When the (100) face of Ti4CN [I-4m2] (8.3 Å film) is calculated with r2SCAN, the workfunction is 3.47 eV.
We ran PBEsol on the point defect In_Si (site 2 of 2) in LaSi2NbO8 [I-4m2] (1 in 6) (remark: doubtful) and found that its energy of substitution is 6.86 eV.
We ran PBEsol on a neutral Se-on-Te antisite in Cd2SeTe [R3m] (28-atom cell) and found that its theoretical energy gap between occupied and unoccupied states is 0.165 eV.
When the (010) face of MoP2 [Cmc21] (5.6 Å film) is calculated with PBE, the density of electronic states g(E) within roughly 0.2 eV on either side of the Fermi level is 0.573 states/eV per atom.
When the neutral point defect V_Se (next to 3 Sn) in a sheet of HfSn2S4Se2 (27-atom cell, from the pure elements) is calculated with PBE, the energy of formation is 0.80 eV.
When zinc-blende SiGe [F-43m] is calculated with PBEsol, the V/N is 21.3 Å³/atom.
We ran HSE06@PBE on a two-dimensional (2D) nanosheet of PdPtSe2S2 and found that its E_vac − E_VBM is 5.99 eV.
When the (10-10) face of hexagonal NiS (14.9 Å film) is calculated with PBE, the workfunction is 5.37 eV.
When the point defect Hg_In in PdIn [P4/mmm] (under +1% of biaxial strain in the (001) plane, 12.5% Hg) is calculated with PBE, the density of electronic states g(E) within roughly 0.4 eV on either side of the Fermi level is 0.392 states/eV per atom.
When the (10-10) face of wurtzite CdS [P63mc] (14.3 Å film) is calculated with revPBE+D3(BJ) (remark: doubtful: it includes the strain energy of another functional's geometry), the surface energy is 0.61 J/m2.
We ran r2SCAN+D3(BJ) on Hf2TiS6 [C2/m] and found that its cell length a is 13.15 Å, its b is 3.557 Å, its unit cell dimension c is 8.465 Å, its theoretical density is 5.200 g/cm3, its mean nearest-neighbour distance is 2.473 Å and its cell angle beta (conventional cell) is 105.5 °.
When the (11-20) face of Sn2SeTe [R-3m] (8.7 Å film) is calculated with revTPSS, the E_vac − E_VBM is 4.53 eV.
When a neutral Cs vacancy in CsOs2O6 [I41/amd] (36-atom cell) is calculated with PBEsol, the average displacement of first-nearest-neighbor atoms away from the defect site is 0.055 Å and the maximum atomic displacement in the host lattice is 0.159 Å.
When the (0001) face of BaSn3 [P63/mmc] (8.1 Å film) is calculated with MACE-MPA-0 (machine-learned potential), the surface energy is 0.37 J/m2.
We ran LDA on the neutral point defect V_Sn (site 1 of 2) in Sn3N4 [P31c] (28-atom cell) and found that its total spin magnetic moment of the cell is 4 Bohr magnetons and its largest local magnetic moment (spin contribution) is 0.976 Bohr magnetons.
When the (11-20) face of FePd [R-3m] (5.3 Å film) is calculated with MEAM (force field), the surface energy is 2.01 J/m2.
When a (101) slab of CuO (about 8 Å thick, with Se for the outermost O) is calculated with LDA, the density of electronic states g(E) within roughly 0.2 eV on either side of the Fermi level is 0.553 states/eV per atom and the largest local magnetic moment (spin contribution) is 0.000 Bohr magnetons.
When AgCu2Sn [Cmcm] is calculated with MACE-MPA-0 (machine-learned potential), the minimum optical phonon frequency ω_min at the Γ point (imaginary modes negative) is 48.36 cm⁻¹.
Measurements on PbS (Fm-3m) find a formation enthalpy of -100 kJ/mol (298 K). When B1 PbS is calculated with PBEsol, the formation energy per atom is -0.59 eV/atom.
We ran SevenNet-0 (machine-learned potential) on YScTaNbO8 [C2] and found that its V/N is 12.0 Å³/atom.
When Na4SnO3 [Cc] is calculated with PBEsol, the V/N is 16.7 Å³/atom.
We ran PBEsol+D3(BJ) on CuGaBr4 [P2/m] and found that its theoretical band gap Eg is 0.17 eV.
When the (11-20) face of AuAg3 [R-3m] (4.3 Å film) is calculated with LDA, the theoretical band gap Eg is 0.00 eV.
We ran rVV10 on ZrMoTe4 [P21/m] and found that its density of electronic states g(E) within roughly 0.4 eV on either side of the Fermi level is 0.451 states/eV per atom.